Computed values

Hf3Sb (space group I-4), r2SCAN-optimized geometry by DFT-HSE06 => resistivity–mean free path product for transport along a, constant-λ approximation 69.2 ×10⁻¹⁶ Ω m², product of bulk resistivity and electron mean free path for current along c, with constant mean free path 28.6 ×10⁻¹⁶ Ω m², ratio λ/⟨σ⟩ of mean free path to direction-averaged conductivity (constant λ) 47.0 ×10⁻¹⁶ Ω m²
(2×1)-reconstructed Si(100) surface with each dimer atom capped by a single H, band of the antisymmetric deformation of CH3 bonded to C (mixed with the scissor of CH2 bonded to C and N; antisymmetric deformation of CH3 bonded to N; 7 modes per cell) at the reacting site after the step Si-H* + Hf(NEtMe)4 → Si-Hf(NEtMe)3* + HNEtMe, supercell cross-section 1.2 nm² by r2SCAN+rVV10 (remark: not checked against measurements; this method's intensities are noisy on Si and Ge, and weak ones by twofold or more; the product may have lower forms) => out-of-plane IR intensity per cell 1.2 km/mol
slab model of the orthorhombic Pca21 Hf0.5Zr0.5O2 (001) surface (free-standing, 8 cation layers), polar axis along c, alternating Hf and Zr planes, 2 H2O adsorbed on each surface and 1 H⁺ transferred from the positive to the negative surface per 26 Å² cell by r2SCAN+rVV10 (remark: not checked against measurements) => cation layer 7–8 spacing (numbering from the +P face) 2.517 Å
Al(N(CH3)2)2 adsorbed on Al/Ir-terminated IrAl(110) by rev-vdW-DF2 (remark: this method missed its lab check) => E_f (vs. Al(s), CH4(g), NH3(g), H2(g)) 0.46 eV
free-standing monolayer 1T-SnS2 with two S vacancies, one in each face and as close as they can be, laterally periodic 46-atom layer by HSE06+rVV10 on r2SCAN+rVV10 geometries => energy of the highest occupied state referenced to the vacuum level -6.42 eV, E_LUMO − E_vac -4.85 eV
missing O atom near the interface of amorphous HfO2 with amorphous InGaZnO4, 0.8 Å into the amorphous HfO2 from interface 1, at a site bonded to 1 Ga + 2 Hf + 1 Zn, Fermi level at the VBM of amorphous InGaZnO4, against O2 molecules by HISS (remark: one site in one model; a nearby site is lower; a lower state of another sort isn't counted; includes a wider rearrangement of the stack; not converged with the cell's size; a lower structure may be missing; not checked against measurements) => ΔE_f, charge state +2 -5.08 eV
missing O atom near the interface of a GeO2 film on Ge(001), d = 4.9 Å from interface 2 into a-GeO2, local coordination 2 × Ge by DFT-HSE06 (remark: one site in one model) => net spin magnetic moment in charge state +1 1 Bohr magnetons, smallest Ge-Ge interatomic distance across the vacant site (charge state +1) 4.93 Å, Hirshfeld spin moment of the Ge atom carrying the most spin, charge state +1 0.60 Bohr magnetons
HF2⁻-induced splitting of SiH(GeH3)2-GeH3 (SiGe model cluster) at its Si–Ge bond under aqueous conditions, 1 M etchant, 3 more waters treated explicitly, associative channel by PBE0-D3(BJ)/SMD//B3LYP-D4 (remark: this method missed its lab check; rough, as its top isn't a saddle; ωB97M-V's barriers for Ge and SiGe are far above those from measured etch rates) => Gibbs free energy barrier at 25 °C (largest rise from the reactants or any preceding minimum) 104.1 kJ mol⁻¹, base-10 logarithm of the per-bond Eyring rate in s⁻¹ at 25 °C and an etchant concentration of 1 mol L⁻¹ -5.4
amorphous InGaZnO_x (In/Ga/Zn molar ratio 5/1/6), O atom (bonded to 1 In and 3 Zn; 2.83 Å from the defect) at an O vacancy holding one H (charge -1; as H on metal; the missing O was bonded to 2 In and 2 Zn; nearest metals In at 1.6 Å, In at 1.9 Å, In at 2.5 Å, Zn at 2.5 Å and Zn at 2.8 Å) by DFT-r2SCAN (remark: such values missed their lab check; a learned potential made the glass; it may ionize in a larger cell; metals trap two of the electrons, and in HSE06 such forms are almost never as stable as charge +1; includes a lasting rearrangement of the glass) => ¹⁷O quadrupole coupling C_Q (eQV_zz/h) 1.50 MHz, quadrupolar asymmetry parameter η_Q 0.72
amorphous In-Zn oxide (In:Zn = 1:1), Zn atom (bonded to 4 O; 3.51 Å from the defect) at interstitial H (charge -1; as H on metal; nearest metals Zn at 1.7 Å, In at 1.8 Å, In at 3.1 Å, Zn at 3.1 Å and In at 3.3 Å) by DFT-r2SCAN (remark: such values missed their lab check; a learned potential made the glass; usually not the lowest form at this charge; includes a lasting rearrangement of the glass) => electric quadrupole interaction constant C_Q(⁶⁷Zn) -22.0 MHz, quadrupolar asymmetry parameter η_Q 0.29
otherwise H-covered Si(110), reaction AsH3(g) → AsH2* + H* (dissociative adsorption) at two bonded surface atoms (bare Ge and bare Ge), 1.25 nm² cell by transition-state theory on rev-vdW-DF2//r2SCAN+rVV10 (remark: r2SCAN+rVV10 missed its lab check on barriers) => log10 of the rate constant in s⁻¹ from the adsorbed state at 800 °C 9.9, log10 of the rate constant in s⁻¹ from the adsorbed state at 1000 °C 10.4
acetylacetonate dissociation into CH3CCHC(CH3)O and O on the Al/Co-terminated (110) surface of CoAl, acac: acetylacetonate by r2SCAN+rVV10//rev-vdW-DF2 (remark: the same calculation in rev-vdW-DF2 missed its lab check; the slab's lower magnetic state isn't used) => activation barrier relative to the adsorbed reactant 0.65 eV
cyclo[C(CH2CH3)(Si)CHCHCHCH] adsorbed on Ni/Si-terminated NiSi(010) (axes b < a < c) by rev-vdW-DF2 => shortest adsorbate-to-substrate Si–Ni bond distance 2.27 Å, shortest bond from adsorbate Si to surface Si 2.29 Å, shortest adsorbate-to-substrate C–Si bond distance 1.93 Å, shortest adsorbate-to-substrate C–Ni bond distance 2.15 Å, maximum C-C bond length within the adsorbate 1.56 Å, C–Si bond length in the adsorbate 2.00 Å
180° domain wall on the (31-40) plane in wurtzite CuBr, kinked IDB*, kink spacing 3½ cells, migrating by kink motion, +3% biaxial strain perpendicular to the polar axis by r2SCAN+rVV10 (remark: this method missed its lab check) => dilatation normal to the domain wall -4 pm
InP (space group F-43m), under a constant hydrostatic tension of 2 GPa, in tension along [100], other stresses relaxed, stress and strain counted from the hydrostatic state by DFT-r2SCAN => stiffness of the softest long-wavelength acoustic mode at a tensile strain of 30% 3.3 GPa
pre-reaction complex of the gas-phase ligand exchange InCl3 + AlH(CH3)2 → InHCl2 + Al(CH3)2Cl, spin multiplicity 1 by ωB97X-D3(BJ) => d(Al–Cl) for the bond formed by the reaction 2.28 Å, Mayer bond order of the Al–Cl bond formed in the reaction 0.70
N on O's site in amorphous InGaZnO4 (cooled at 3 K/ps), at an O site originally bonded to Zn at 1.97 Å, In at 2.10 Å, In at 2.27 Å, In at 2.45 Å by DD-PBE0 (remark: a learned potential made the glass; not checked against measurements, and a related check on crystals missed; a single hole may be bound too weakly; one site in one model) => effective correlation energy U 0.21 eV
gaseous InH(NMe3), name: hydrido(trimethylamine)indium by r2SCAN-D4//ωB97X-D3(BJ) (remark: not checked against measurements) => vertical IE 6.77 eV, adiabatic ionisation potential (AIP) 6.56 eV
reaction ScBr2* + H* → ScBr* + HBr* on the Al/Sc-terminated Al3Sc(111) surface by harmonic transition-state theory on optB88-vdW//rev-vdW-DF2 (remark: the same calculation in rev-vdW-DF2 missed its lab check on barriers; no saddle was found on the path) => log10 k_fwd (s⁻¹ per site, unit coverages) at 200 °C -16.7, log10 k_fwd (s⁻¹ per site, unit coverages) at 300 °C -11.2, log10 k_fwd (s⁻¹ per site, unit coverages) at 400 °C -7.2, log10(k_rev/s⁻¹) at 300 °C, per site at unit coverages 12.4
in-plane Al-vacancy migration at the Σ3(112)[1-10] symmetric tilt GB in RuAl (CsCl type) by RPBE (remark: not checked against measurements; not relaxed in its magnetic state) => E_seg relative to the same defect in bulk RuAl (negative = bound) -1.11 eV
Zn-doped wurtzite Al0.67Sc0.33N with 6.25% cation substitution and compensating N vacancies on 2.08% of N sites, fully relaxed, single Al29Sc16Zn3N47 SQS by DFT-PBEsol (remark: the same calculation in r2SCAN+rVV10 missed its lab check) => ion-clamped dielectric constant perpendicular to c 5.61, electronic dielectric constant along [0001] 5.97
pair of neutral Na and Sc atoms in vacuum, lowest-lying state found, measured from the free-atom dissociation limit by scalar-relativistic LDA (remark: not checked against measurements) => interaction potential at an internuclear distance of 2.6 Å -0.411 eV, interaction potential at an internuclear distance of 2.8 Å -0.622 eV
AP-stacked bilayer HfS2 along the sliding path from AbC AcB to AbC BaC, compressed along the stacking direction at 8 GPa, stacking written bottom first, anions in caps by r2SCAN+rVV10 (remark: not checked against measurements) => Frenkel-Kontorova shear soliton energy 1.459 eV/nm, formation energy of a tensile domain wall within the FK model 2.274 eV/nm, tensile DW width (FK model) 3.61 nm
one Al interstitial in carbon-doped oxide (SiCOH) with a methyl-to-Si ratio of 1/3, q = +2, average of the lowest-energy sites of the cells by DFT-r2SCAN (remark: the glass is a bond-switching model) => Bader charge of Al 2.11 e, spin moment of the whole cell (N↑ − N↓) 1 Bohr magnetons